Relaxed structures from a DFT study of the ligand transfer F* + GeCl4 → Cl* + GeFCl3, which hands Cl to a top Si atom (originally bonded to 3 O and 1 F) on amorphous SiO2 with 4.1 F per nm²

They can include metastable forms and reference structures, such as a clean host or a free molecule. Learned potentials proposed many of the starting structures, and made any amorphous part.

A slab (Cl4F6GeH6O54Si29), relaxed in r2SCAN+rVV10 with the first 43 atoms held:
100
Lattice="12.0481 0 0 -0.1842 12.0409 0 0 0 27.5" pbc="T T F"
H 6.495 8.504 6
H 1.397 2.37 6.221
H 5.891 4.253 6.189
H 11.44 11.547 6.235
O 0.269 11.591 6.618
O 0.771 2.226 6.933
O 8.161 3.645 7.092
H 10.633 4.226 7.212
Si 6.606 3.958 7.436
Si 6.571 8.685 7.449
Si 0.771 0.764 7.654
O 7.192 10.182 7.743
H 2.94 4.14 7.884
Si 9.444 3.98 8.027
O 5.941 2.668 8.148
O 7.549 7.546 8.092
O 5.076 8.57 8.086
O 2.237 0.405 8.21
O 6.488 5.182 8.481
O 9.145 0.083 8.704
O 11.695 0.874 8.784
O 9.067 5.368 8.81
O 3.884 10.753 8.875
O 9.703 2.679 8.951
Si 7.654 6.183 8.968
Si 7.948 10.878 9
Si 3.326 0.06 9.347
Si 10.2 1.178 9.301
Si 2.994 4.342 9.335
Si 4.285 9.267 9.312
Si 5.335 2.545 9.649
O 8.806 9.659 9.647
O 4.435 1.199 9.654
O 2.707 5.875 9.705
O 2.968 8.441 9.835
O 4.384 3.811 9.963
O 1.833 3.47 10.075
O 6.863 11.426 10.101
O 7.36 6.45 10.524
O 5.329 9.28 10.562
Si 2.962 7.071 10.73
O 2.308 11.819 10.685
O 6.532 2.605 10.753
O 10.301 1.102 10.919
Si 9.246 9.623 11.222
O 11.589 3.335 11.379
O 4.437 6.919 11.383
Si 1.155 3.299 11.525
O 8.938 3.232 11.638
O 9.225 8.067 11.607
O 10.691 10.258 11.57
Si 7.023 11.507 11.711
O 1.734 7.094 11.783
Si 10.342 2.442 11.851
Si 7.986 7.064 11.884
Si 5.257 8.247 11.856
Si 7.549 2.476 11.972
O 7.841 0.888 12.122
O 1.647 1.896 12.147
O 8.103 10.373 12.106
Si 2.123 0.349 12.163
O 1.545 4.554 12.469
O 6.696 7.853 12.482
O 5.621 11.335 12.483
O 11.458 6.134 12.743
O 0.698 11.513 12.734
Si 1.035 6.051 12.816
O 8.698 6.004 12.876
O 4.332 8.852 13.026
Si 11.355 10.736 12.985
O 3.448 0.283 13.095
O 10.47 2.074 13.413
O 7.021 2.944 13.425
Si 10.119 6.101 13.666
Si 4.684 11.862 13.713
O 10.253 11.58 13.822
O 11.657 9.412 13.869
O 1.549 6.43 14.291
Si 9.971 0.946 14.458
O 5.697 0.962 14.492
F 10.171 4.795 14.544
O 10.13 7.389 14.639
Si 4.184 9.117 14.607
Si 6.995 1.9 14.679
O 8.388 1.064 14.785
Cl 3.859 3.835 14.753
O 4.409 10.696 14.801
Si 11.09 8.588 15.137
O 2.737 8.659 15.126
F 5.282 8.319 15.397
Si 1.744 7.45 15.516
F 10.734 1.153 15.812
F 6.817 2.714 16.003
Cl 0.642 3.76 16.034
O 0.31 8.033 15.964
F 10.243 9.511 16.077
Cl 2.625 0.982 16.284
Ge 2.631 3.104 16.324
F 2.362 6.655 16.718
Cl 3.389 3.761 18.175

A slab (Cl4F6GeH6O54Si29), relaxed in r2SCAN+rVV10 with the first 43 atoms held:
100
Lattice="12.0481 0 0 -0.1842 12.0409 0 0 0 27.5" pbc="T T F"
H 6.495 8.504 6
H 1.397 2.37 6.221
H 5.891 4.253 6.189
H 11.44 11.547 6.235
O 0.269 11.591 6.618
O 0.771 2.226 6.933
O 8.161 3.645 7.092
H 10.633 4.226 7.212
Si 6.606 3.958 7.436
Si 6.571 8.685 7.449
Si 0.771 0.764 7.654
O 7.192 10.182 7.743
H 2.94 4.14 7.884
Si 9.444 3.98 8.027
O 5.941 2.668 8.148
O 7.549 7.546 8.092
O 5.076 8.57 8.086
O 2.237 0.405 8.21
O 6.488 5.182 8.481
O 9.145 0.083 8.704
O 11.695 0.874 8.784
O 9.067 5.368 8.81
O 3.884 10.753 8.875
O 9.703 2.679 8.951
Si 7.654 6.183 8.968
Si 7.948 10.878 9
Si 3.326 0.06 9.347
Si 10.2 1.178 9.301
Si 2.994 4.342 9.335
Si 4.285 9.267 9.312
Si 5.335 2.545 9.649
O 8.806 9.659 9.647
O 4.435 1.199 9.654
O 2.707 5.875 9.705
O 2.968 8.441 9.835
O 4.384 3.811 9.963
O 1.833 3.47 10.075
O 6.863 11.426 10.101
O 7.36 6.45 10.524
O 5.329 9.28 10.562
Si 2.962 7.071 10.73
O 2.308 11.819 10.685
O 6.532 2.605 10.753
O 10.304 1.108 10.918
Si 9.237 9.627 11.227
O 11.584 3.351 11.378
O 4.44 6.921 11.379
Si 1.15 3.3 11.521
O 8.934 3.239 11.63
O 9.225 8.07 11.61
O 10.673 10.273 11.583
Si 7.016 11.512 11.711
Si 10.339 2.452 11.846
O 1.752 7.085 11.807
Si 7.99 7.06 11.884
Si 5.262 8.245 11.855
Si 7.55 2.478 11.97
O 7.845 0.89 12.121
O 1.626 1.885 12.125
O 8.088 10.371 12.11
Si 2.11 0.343 12.16
O 1.559 4.54 12.476
O 6.699 7.845 12.484
O 5.61 11.355 12.48
O 0.692 11.505 12.737
Si 1.051 6.036 12.835
O 11.475 6.135 12.752
O 8.71 5.996 12.867
O 4.345 8.862 13.023
Si 11.342 10.741 12.998
O 3.43 0.294 13.103
O 10.457 2.085 13.407
O 7.017 2.949 13.42
Si 10.128 6.09 13.665
Si 4.672 11.875 13.711
O 10.255 11.596 13.847
O 11.633 9.412 13.875
O 1.559 6.381 14.325
O 5.673 0.985 14.491
Si 9.96 0.967 14.461
F 10.184 4.778 14.531
O 10.123 7.375 14.642
Si 4.168 9.129 14.6
Si 6.983 1.91 14.677
O 8.374 1.071 14.787
O 4.393 10.709 14.797
Si 11.079 8.577 15.14
O 2.71 8.663 15.083
Cl 1.815 2.423 15.227
F 5.251 8.334 15.413
Si 1.745 7.447 15.518
F 10.716 1.21 15.816
F 6.801 2.736 15.992
O 0.304 8.021 15.957
F 10.233 9.491 16.089
F 2.386 6.708 16.741
Ge 1.465 2.947 17.256
Cl -0.068 4.403 17.324
Cl 3.256 3.721 18.063
Cl 0.886 1.233 18.344

A slab (Cl4F6GeH6O54Si29), relaxed in r2SCAN+rVV10 with the first 43 atoms held:
100
Lattice="12.0481 0 0 -0.1842 12.0409 0 0 0 27.5" pbc="T T F"
H 6.495 8.504 6
H 1.397 2.37 6.221
H 5.891 4.253 6.189
H 11.44 11.547 6.235
O 0.269 11.591 6.618
O 0.771 2.226 6.933
O 8.161 3.645 7.092
H 10.633 4.226 7.212
Si 6.606 3.958 7.436
Si 6.571 8.685 7.449
Si 0.771 0.764 7.654
O 7.192 10.182 7.743
H 2.94 4.14 7.884
Si 9.444 3.98 8.027
O 5.941 2.668 8.148
O 7.549 7.546 8.092
O 5.076 8.57 8.086
O 2.237 0.405 8.21
O 6.488 5.182 8.481
O 9.145 0.083 8.704
O 11.695 0.874 8.784
O 9.067 5.368 8.81
O 3.884 10.753 8.875
O 9.703 2.679 8.951
Si 7.654 6.183 8.968
Si 7.948 10.878 9
Si 3.326 0.06 9.347
Si 10.2 1.178 9.301
Si 2.994 4.342 9.335
Si 4.285 9.267 9.312
Si 5.335 2.545 9.649
O 8.806 9.659 9.647
O 4.435 1.199 9.654
O 2.707 5.875 9.705
O 2.968 8.441 9.835
O 4.384 3.811 9.963
O 1.833 3.47 10.075
O 6.863 11.426 10.101
O 7.36 6.45 10.524
O 5.329 9.28 10.562
Si 2.962 7.071 10.73
O 2.308 11.819 10.685
O 6.532 2.605 10.753
O 10.302 1.106 10.918
Si 9.235 9.624 11.225
O 11.586 3.343 11.379
O 4.44 6.922 11.379
Si 1.152 3.298 11.524
O 8.934 3.237 11.63
O 9.226 8.067 11.608
O 10.671 10.274 11.575
Si 7.015 11.509 11.711
Si 10.338 2.448 11.847
O 1.754 7.085 11.808
Si 7.991 7.058 11.885
Si 5.265 8.244 11.853
Si 7.55 2.477 11.97
O 7.841 0.888 12.121
O 1.635 1.89 12.137
O 8.087 10.368 12.11
Si 2.111 0.345 12.16
O 1.554 4.541 12.48
O 6.701 7.844 12.484
O 5.608 11.348 12.476
O 11.467 6.136 12.731
O 0.684 11.511 12.724
Si 1.042 6.038 12.83
O 8.71 5.997 12.873
O 4.355 8.866 13.023
Si 11.339 10.741 12.989
O 3.426 0.284 13.107
O 10.454 2.081 13.408
O 7.02 2.947 13.422
Si 10.132 6.095 13.662
Si 4.67 11.865 13.708
O 10.256 11.593 13.844
O 11.638 9.411 13.861
O 1.526 6.38 14.327
O 5.672 0.98 14.478
Si 9.957 0.962 14.462
F 10.204 4.787 14.534
O 10.136 7.38 14.638
Si 4.182 9.119 14.602
Si 6.981 1.901 14.673
O 8.37 1.061 14.784
O 4.4 10.702 14.802
O 2.729 8.629 15.066
Si 11.086 8.588 15.135
F 5.275 8.331 15.409
Si 1.74 7.443 15.519
F 10.705 1.209 15.817
F 6.789 2.717 15.995
O 0.311 8.044 15.96
Cl 1.265 11.585 16.026
F 10.23 9.505 16.074
F 2.361 6.691 16.743
Cl 4.033 1.291 17.493
Ge 2.465 11.76 17.767
Cl 3.5 9.941 18.099
Cl 1.404 0.124 19.423
